{"compound": "Ga1 In2 Te3", "space_group": "I4/mmm", "method": "MACE-MPA-0 (machine-learned potential)", "lowest zone-center optical phonon frequency (negative if imaginary) [cm^-1]": 17.49}
{"compound": "N2 O1 Zr2", "space_group": "I4/mmm", "method": "DFT (PBEsol)", "lowest zone-center optical phonon frequency (negative if imaginary) [cm^-1]": 163.2}